DFT results

dangling orbital on indium coordinated by two P and one O in the vicinity of the interface that HfO2 forms with the In-terminated (001) surface of InP, 0.9 Å into the InP from interface 2, the lower cation-terminated (001) face of InP against HfO2, total charge 0, reaction: among the atoms of In• + HCl, a step that breaks Cl-H and forms In-H and In-Cl | r²SCAN (remark: one path at one site in one model; a more direct path may be much lower; an end point may not be fully relaxed; the path dips below its end; the reactants have a lower arrangement; only H's modes are counted, with one too many at the saddle; not checked against measurements) | ZPE correction to Ea,fwd with ordinary hydrogen (protium): -0.008 eV | zero-point energy contribution to the forward reaction barrier for deuterium: -0.006 eV | zero-point shift of the backward barrier, protium: 0.049 eV | zero-point correction to the reverse barrier with deuterium: 0.034 eV | ZPE(final state) − ZPE(initial state), H isotope: -0.057 eV | zero-point vibrational energy (ZPVE) correction to the energy of reaction, deuterium case: -0.040 eV